amorphous Co2Si (melt-quenched, begun with parallel moments, atoms at rest) was studied in PBEsol + Kubo-Greenwood (remark: this method missed its lab check on glasses; a learned potential made the glass), where its residual resistivity of one spin channel alone (spin parallel to the starting moments) equals 270 μΩ cm and its residual resistivity of one spin channel alone (spin antiparallel to the starting moments) equals 370 μΩ cm. Al-doped wurtzite Zn0.67Mg0.33O with Al on 4.17% of cation sites and charge-compensating vacancies on 2.08% of cation sites (zero pressure, single Zn29Mg16Al2O48 SQS realization, uniform (no nucleation or domain walls) switching through the layered hexagonal structure) was studied in PBEsol (remark: not checked against measurements), where its switching barrier equals 45.9 meV per formula unit and its energy of the reversed state relative to the start, with the dopants left in place equals -1.9 meV per formula unit. Within HSE06 on r2SCAN geometries, an O atom (bonded to 3 In and 1 Zn; 2.58 Å from the defect) at interstitial H (charge -1; as a hydroxyl; nearest metals Zn at 2.1 Å, Zn at 2.4 Å, In at 2.7 Å, In at 2.8 Å and In at 2.9 Å) in a-InZnO (In:Zn = 2:1) (remark: such values missed their lab check; a learned potential made the glass; it may ionize in a larger cell; metals trap two of the electrons, and in HSE06 such forms are almost never as stable as charge +1) is found to have a quadrupole coupling C_Q of ¹⁷O of 1.32 MHz. Within HISS, a Ga dangling bond (backed by two As and one O) with added O near the interface of Al2O3 on cation-terminated In0.5Ga0.5As(001) (distance into In0.5Ga0.5As from interface 1: 0.4 Å (upper cation-terminated (001) face of In0.5Ga0.5As, Al2O3 overlayer)) (remark: one site in one model; shallow levels aren't counted; a lower structure may be missing; the passivant also bonds to other atoms; includes a wider rearrangement of the stack) is found to have a stable charge with the Fermi level at the VBM of In0.5Ga0.5As of 1 e and a stable charge with the Fermi level at the CBM of In0.5Ga0.5As of -1 e. the gas-phase ion-pair formation e⁻ + SbH(iPr)2 → Sb(iPr)2⁺ + H⁻ + e⁻ was studied in CCSD(T)//ωB97X-D3(BJ) (remark: not checked against measurements), where its thermochemical threshold energy at 0 K equals 9.24 eV. Within HSE06, B at the Be position in wurtzite BeO (M_tot = 0 μ_B at q = -3, M_tot = 1 μ_B at q = -4, metastable state at q = -3) (remark: the same atoms are lower as another defect; an unsure charge correction) is found to have a transition level above valence band (-3/-4) of 8.38 eV and a transition level below conduction band (-3/-4) of 1.19 eV. Within HSE06 on r2SCAN+rVV10 geometries, polar orthorhombic (Pca21) Hf0.75Zr0.25O2 with Gd on 12.5% of the cation sites and compensating vacancies on 3.12% of the O sites (fully relaxed, single Hf21Zr7Gd4O62 SQS) (remark: not checked against measurements; 4f levels left out) is found to have a calculated band gap (counting any defect levels) of 5.38 eV. Within r2SCAN+rVV10, an adjacent Nb-on-Mo and F-on-S substitution pair in suspended monolayer 2H-MoS2 (remark: not checked against measurements) is found to have a formation energy when neutral (from bcc Nb, F2 gas, bcc Mo and α-S) of -2.67 eV.